Formula	Case	Functional	Remark	Isotropic ⁷³Ge hyperfine constant [MHz]	⁷³Ge dipolar hyperfine constant T (A∥ = a_iso + 2T) [MHz]
diamond-cubic germanium	substitutional platinum impurity (PtGe), at the measured lattice, charge +1, spin 1/2, about C3v symmetry, nucleus: Ge with 4 Ge at 2.45 Å, 8.05 Å from the atom with the most spin, mean of 3 alike	hybrid DFT (HSE06)	sensitive to the k-mesh; rough, as it's sensitive to the k-mesh; the isotropic part lacks core polarization	-6.78	-0.29